Computed values

| formula | symmetry | system | method | remark | result |
|---|---|---|---|---|---|
| 4H-SiC | P63mc | Sc on Si's site next to vanadium (V, which isn't a vacancy) on Si's site, 4H polytype, charge +1, spin 1/2, on the quasi-cubic site of Si and the quasi-cubic site of Si, about C1 symmetry, nucleus: Si with 4 C at 1.86 to 1.88 Å, 1.86 Å from the atom with the most spin, mean of 2 alike | HSE06 | the isotropic part lacks core polarization | weakest principal silicon-29 hyperfine coupling 27.4 MHz; ²⁹Si A-tensor principal component of second-largest magnitude 28.6 MHz; largest-magnitude principal value of the ²⁹Si hyperfine tensor 29.8 MHz |
| adsorbed CF$_2$ on bare amorphous HfO$_2$ | - | coverage 0.84 per nm², reacted: split into CF (on Hf and O) and F (on Hf), 1 C-F bond opened | ωB97M-V//r2SCAN+rVV10 | not checked against measurements; one small patch, and a learned potential made the glass; other products may be lower | E$_{ads}$ for reactive adsorption from the gas phase (negative if exothermic) -3.94 eV |
| cleavage of CHOH* into COH* and H* on the Al/Cu-terminated (101) surface of θ-phase CuAl$_2$ | - | - | harmonic transition-state theory on r2SCAN+rVV10//rev-vdW-DF2 | the same calculation in rev-vdW-DF2 missed its lab check on barriers | log10 k$_{fwd}$ (s⁻¹) at 200 °C 0.2; log10 k$_{fwd}$ (s⁻¹) at 300 °C 2.6; log10 k$_{fwd}$ (s⁻¹) at 400 °C 4.3; log10 of the reverse rate coefficient in s⁻¹ per surface site at 300 °C, for unit coverages of the reacting species 5.5 |
| bare (111)-oriented iridium surface | - | C atom (bonded to 2 H, N and C; C-N 1.47 Å, C-C 1.52 Å; one of 3 alike) of intact adsorbed Zr(NEtMe)4, adsorbed at an areal density of 0.63/nm² | r2SCAN on r2SCAN+rVV10 geometries | - | ground-state Bader charge of C 0.32 e; Bader charge of C with the core hole (hole charge included) -0.76 e; adsorbate Bader electron gain in the core-hole state (overstates charge transfer) 0.52; spread of the C 1s initial-state shifts across like atoms (highest minus lowest) 0.16 eV |
| bare (110)-oriented tungsten surface | - | N atom (in C2H6N; bonded to 2 C, and to 2 W of the surface; one of 2 alike) of the adsorbed product of the step Ti(NMe2)3* → Ti(NMe2)2* + NMe2* (earlier: Ti(NMe2)4 dissociates at its bond to NMe2), adsorbed at an areal density of 0.88/nm² | r2SCAN ΔSCF on r2SCAN+rVV10 geometries | its lab check passed, but had no case like this; the product may have lower forms | BE(N 1s) relative to the Fermi edge with single-line experimental calibration 398.55 eV |
| aluminium nitride | - | Ti-O pair ($\mathrm{Ti_{Al}}$–$\mathrm{O_{N}}$), charge +1, spin 1/2, about Cs symmetry, nucleus: Al with 4 N at 1.87 to 1.90 Å, 3.16 Å from the atom with the most spin, mean of 2 alike | HSE06 | the isotropic part lacks core polarization | isotropic ²⁷Al HFCC 11.5 MHz; ²⁷Al anisotropic hyperfine constant b (A∥ = a + 2b) 1.02 MHz |
| an O vacancy with added 2 H near the interface of amorphous Al2O3 on amorphous SiO2 | - | 0.5 Å into the amorphous SiO2 from interface 1 | r²SCAN | one site in one model; shallow levels aren't counted; the passivant doesn't stay bonded at the defect; includes a wider rearrangement of the stack | preferred charge state for a Fermi level at the valence band top of amorphous Al$_2$O$_3$ 4 e; stable charge state at the CBM of amorphous Al$_2$O$_3$ -2 e |
| Ga-Zn-O in the amorphous phase (Ga:Zn at. ratio 5:1) | - | O atom (bonded to 3 Ga; 3.49 Å from the defect) at interstitial H (charge -1; as a hydroxyl; nearest metals Ga at 2.3 Å, Ga at 2.4 Å, Ga at 2.6 Å, Zn at 2.7 Å and Ga at 3.1 Å) | LAK on r2SCAN geometries | such values missed their lab check; a learned potential made the glass; metals trap two of the electrons | ¹⁷O QCC (C_Q) 4.74 MHz |
| hexagonal boron nitride | - | B-on-N antisite defect ($\mathrm{B_{N}}$), spin-polarized, total moment 1 μB at charge state -1 and 0 μB at charge state -2 | HSE06 | - | E(−1/−2) - E$_{VBM}$ 4.64 eV; E$_{CBM}$ - E(−1/−2) 0.90 eV |
| niobium disilicide | P6$_2$22, #180 | Sn impurity, rich limits from the elemental reference phases or the onset of spontaneous vacancy formation, neglecting secondary compound phases | r²SCAN | not checked against measurements | equilibrium E$_a$ for interstitial diffusion from the ground-state site, Nb-rich 6.03 eV; equilibrium E$_a$ for interstitial diffusion from the ground-state site, Si-rich 5.23 eV |
| the aqueous cleavage of the Si-O bond of Si(CH3)2-O in the ring Si(CH3)2O(SiH2O)3 (a cluster model of a low-k organosilicate) by HF2⁻ | - | 3 further explicit waters, etchant at 1 mol/L, associative path | B3LYP-D4/C-PCM | this method missed its lab check | increase in Gibbs energy at 25 °C across the pair of points setting the barrier in ωB97M-V 82.9 kJ/mol |
| reaction Sc(acac)3(g) + 11/2 Si2Cl6(g) + 1/2 H2(g) → ScSi(s) + 10 SiCl2(g) + 9/2 C2H2(g) + 6 CO(g) + 13 HCl(g) | - | acac: acetylacetonate | RPBE//rev-vdW-DF2 | this method missed its lab check, putting depositions too far uphill | ΔE$_{el}$ for the reaction 43.30 eV; reaction free energy at 200 °C with each gas at 1 bar 20.70 eV; reaction free energy at 300 °C with each gas at 1 bar 16.57 eV; reaction free energy at 400 °C with each gas at 1 bar 12.46 eV |
| gas-phase reaction Cu(acac) + SiH$_2$Cl$_2$ → CuH(SiHCl$_2$)(acac) | - | acac: acetylacetonate | transition-state theory with Eckart tunneling on ωB97M-V//ωB97X-D3(BJ) | this method missed its lab check on rates; a lower saddle may exist; needs a change of spin, so may be far slower; may be far slower at low pressure; a path in another spin may be far faster | base-10 logarithm of the bimolecular rate constant in cm³ molecule⁻¹ s⁻¹ for the triplet path at 100 °C in the high-pressure limit -46.5; base-10 logarithm of the bimolecular rate constant in cm³ molecule⁻¹ s⁻¹ for the triplet path at 200 °C in the high-pressure limit -39.8; base-10 logarithm of the bimolecular rate constant in cm³ molecule⁻¹ s⁻¹ for the triplet path at 300 °C in the high-pressure limit -35.4; base-10 logarithm of the bimolecular rate constant in cm³ molecule⁻¹ s⁻¹ for the triplet path at 400 °C in the high-pressure limit -32.3 |
| antipolar Pbca Hf$_{0.5}$Zr$_{0.5}$O$_2$ (100) slab in vacuum (6 cation layers) | - | Miller indices referred to a 10.0 × 5.2 × 5.1 Å cell, alternating Hf and Zr planes, 3 H$_2$O adsorbed per 27 Å² cell on each surface | one-shot HSE06 on r2SCAN+rVV10 orbitals and geometries | not checked against measurements | formation energy relative to monoclinic P21/c bulk and gas-phase H$_2$O at 0 K -29.5 meV per cation |
| amorphous In-Ga oxide (In:Ga = 1:1) | - | H atom (neighbours In at 1.75 Å (which has 4 O), In at 1.93 Å (5 O); nearest O at 2.33 and 2.71 Å) at an O vacancy with one H 3.4 Å away (charge -1; as H on metal; the missing O was bonded to 3 In and 1 Ga; the metals nearest to the vacant site are In at 1.5 Å, In at 2.0 Å, Ga at 2.2 Å, In at 3.3 Å and Ga at 3.6 Å) | HSE06 on r2SCAN geometries | such values missed their lab check, which had only other elements; a learned potential made the glass; metals trap two of the electrons, and in HSE06 such forms are almost never as stable as charge +1 | ²H quadrupole coupling C_Q (eQV_zz/h) 0.086 MHz; asymmetry parameter of the nuclear quadrupole interaction 0.08 |
| 7.6×10²⁰ cm⁻³ V-doped SiC (polytype 3C, F-43m, Si-site dopant fraction 1.56%) | - | periodic dopant array, charge state q = 0, cell fixed to the undoped r2SCAN lattice, local symmetry -42m, no SOC | TASK on r2SCAN geometries | not checked against measurements; another form is close in energy, and other methods may prefer it | conduction-band velocity normalised to the undoped value, after correction for supercell folding, at the energy to which one electron per dopant would fill the band 0.87; spectral weight retained by the unfolded CB at the energy that one electron per dopant would fill it to 86 %; fraction of conduction-band weight on vanadium at the level one electron per dopant would fill to 15 %; CB weight on replaced host atom (undoped, at E$_F$ for n = N$_{dopant}$) 1.1 % |
| SiMe4 adsorbed on bare InP(110) | - | coverage 0.68 per nm², intact | r2SCAN+rVV10 | - | adsorbate charge state from Bader charge analysis (net charge, electron gain negative) -0.01 e; vacuum energy level shift on adsorption -0.36 eV |
| H loss from Si$_3$H$_8$* to give SiH$_3$SiH$_2$SiH$_2$* and H* on the Si-terminated (110) facet of Mo$_3$Si already carrying 17.0 O adatoms per nm² | - | surface cell area 1.35 nm² | harmonic transition-state theory on rev-vdW-DF2 | this method missed its lab check on clean surfaces' barriers; the surface itself rearranges; the layer rearranges into a lower form than its reference; an adsorbed state may be short-lived; it may split as it lands; the layer has a lower arrangement that the search missed; counts from the reactant's rearranged layer; the top may be too high, as its layer is in a higher form than the reactant's; the search may have missed a lower arrangement of the layer; may include a further rebuilding of the surface; a lower path, on which other bonds change too, may exist | log10 k$_{fwd}$ (s⁻¹) at 200 °C 0.9; log10 k$_{fwd}$ (s⁻¹) at 300 °C 3.0; log10 k$_{fwd}$ (s⁻¹) at 400 °C 4.4 |
| silyl-transfer reaction VOCl$_3$ + SiHCl$_3$ → VO(SiCl$_3$)Cl$_2$ + HCl in the gas phase | - | - | transition-state theory with Eckart tunneling on ωB97M-V//ωB97X-D3(BJ) | not checked against measurements | log10(k$_∞$/cm³ molecule⁻¹ s⁻¹) at 100 °C -38.8; log10(k$_∞$/cm³ molecule⁻¹ s⁻¹) at 200 °C -33.7; log10(k$_∞$/cm³ molecule⁻¹ s⁻¹) at 300 °C -30.3; log10(k$_∞$/cm³ molecule⁻¹ s⁻¹) at 400 °C -27.9 |
| clean Ge(100)-p(2×2) surface with asymmetric dimers | - | surface Ge atom (bonded to 3 Ge, and to O of the adsorbate; 0.6 Å below the adsorbate-free surface's top heavy atom; one of 2 alike) beside intact adsorbed O2, adsorbed at an areal density of 0.78/nm² | HSE06 ΔSCF on r2SCAN+rVV10 geometries | a 3p hole stands in for the 3d one; at best metastable, as a reacted form is lower | binding energy E$_b$ of the germanium 3d5/2 level with respect to the vacuum level of the surface without adsorbates (calibrated to one measured line) 33.94 eV; ΔE$_B$(Ge 3d5/2) relative to the substrate line 0.11 eV |
| (CH3)2NNH2* → CH3N(CH2)NH2* + H* on EtCp-precovered Mo(110) (2.3 EtCp/nm²) | - | slab area 1.75 × 10⁻¹⁴ cm² per cell | rev-vdW-DF2 | - | transition-state C–H bond length for the bond being broken 1.43 Å; modulus of the imaginary harmonic frequency of the transition structure on a rigid slab 1025 cm-1; net atomic Bader charges summed over the adsorbate in the transition state -0.30 e; ZPE correction to the forward barrier -0.14 eV |
| beta-gallium sesquioxide | - | In-Fe pair ($\mathrm{In_{Ga}}$–$\mathrm{Fe_{Ga}}$), charge +1, spin 2, on the Ga site with 6 O at a mean 2.00 Å and the Ga site with 6 O at a mean 2.00 Å, about C1 symmetry, nucleus: O with 3 Ga at 1.86 to 2.07 Å and 1 Fe at 2.10 Å, 2.1 Å from the atom with the most spin | r2SCAN on HSE06 geometries | the ground state is unsure | ¹⁷O quadrupolar coupling constant C$_Q$ -2.33 MHz; Voronoi spin population of the atom 0.106 electrons |
| β-Si3N4(0001) with 6.0 NH2 and 6.0 NH per nm² | - | band of the N-H stretch of weakly hydrogen-bonded NH bonded to two Si (one mode per cell) at the reacting site after the step N-H* + N-HfCl3* → (N)2HfCl2* + HCl (earlier: HfCl4 binds at N-H and loses Cl as HCl), 1.5 nm² cell | PBEsol | not checked against measurements; another conformer than in r2SCAN+rVV10; the product may have lower forms | infrared intensity per cell for polarization perpendicular to the surface 21 km/mol |
| intermediate minimum along the reaction coordinate for Al–O scission by HF in the water-solvated Al2O3 model cluster AlCl2(H2O)-OAl(OH)2(H2O) | - | 3 further explicit waters, etchant at 1 mol/L, a path on which the metal first binds the new group; at this point: with the bond whole and a new group other than water on the metal | ωB97M-V/SMD//B3LYP-D4 | - | WBI(Al–O_leaving) 0.37; IAO atomic charge at the Al centre 1.25 e; q$_{IAO}$(leaving O) -0.89 e; Wiberg bond index (WBI) for the new Al-F bond 0.46 |
| InGaZnO4 | P2/m | Si on Ga's site next to Zn on Ga's site, with its cations ordered, net spin 1 μB at charge +1 and 0 μB at charge 0 | HISS + one-dimensional multiphonon theory with HSE06 coupling | the carrier changes its orbital on the way; other routes probably dominate; such values missed their lab check badly, and real capture can be far faster | direct NMP electron capture cross section, 300 K, charge state +1 3.2e-23 cm² |
| H_i near the a-La$_2$O$_3$/a-SiO$_2$ interface | - | distance to interface 2 = 1.6 Å, in a-La$_2$O$_3$, local coordination 1 La + 1 O at q = +1, 4 La at q = -1 | HSE06 | one site in one model; shallow levels aren't counted; includes a wider rearrangement of the stack; its depth differs with its charge | preferred charge state for a Fermi level at the valence band top of amorphous La$_2$O$_3$ 1 e; stable charge state at the CBM of amorphous La$_2$O$_3$ -1 e |
| a 6-atom Mn cluster on TiN(111), with a full layer of O in the places of the next N | - | unreacted with the surface | PBEsol | the same calculation in r2SCAN+rVV10 missed its lab check; a larger cell may hold a lower, longer shape; an idealized termination | relative energy of the upright or heaped isomer with respect to the flat-lying isomer -0.28 eV |
| gaseous Se(NH2)(NHtBu) | - | name: amido(tert-butylamido)selenium | binary-encounter-Bethe (BEB) theory on Hartree-Fock orbitals with an ωB97M-V threshold | this method missed its lab check | σ$_{max}$ (total electron-impact ionization) 19.1 Å² |
| V_O carrying 2 extra H atoms near the HfO$_2$/Si(001) heterointerface | - | located 2.7 Å into the amorphous HfO$_2$ film from interface 1, the upper (001) silicon surface | HSE06 | one site in one model; this method missed its lab check | a$_{iso}$ (29Si, atom with the most spin, q = +1) -194.9 MHz |
| gaseous MoS3 | - | name: molybdenum trisulfide | binary-encounter-Bethe (BEB) theory on G0W0 levels//ωB97X-D3(BJ) | not checked against measurements | σ$_{max}$ (total electron-impact ionization) 17.6 Å²; peak position of the electron-impact ionization cross section 60 eV |
| Ga-Zn-O in the amorphous phase (Ga:Zn at. ratio 2:1) | - | Zn atom (neighbours O at 1.91, 1.97, 2.01 and 2.12 Å; nearest metal Ga at 3.08 Å), non-defective cell, melt-quench realization 5 | LAK ΔSCF on r2SCAN geometries | not checked against measurements; a learned potential made the glass | Zn 2p binding energy relative to the average for zinc in the defect-free film -0.15 eV |
| HfSiO4 | I41/amd | La on Hf's site next to N on O's site, in its lowest form at each charge | DD-r2SCAN | the pair may not be bound; the supercell may bias an open shell's anisotropy; not checked against measurements | algebraically smallest eigenvalue of P$_{ij}$, the elastic dipole tensor, in the -1 charge state with E$_F$ at the valence-band edge (positive if the crystal expands) 28.8 eV; intermediate principal component of the defect elastic dipole in charge state -1, Fermi energy at the valence-band maximum, positive for a defect that expands the host 31.1 eV; maximum principal elastic dipole, charge -1, E$_F$ − E$_{VBM}$ = 0 (positive for expansion) 33.8 eV |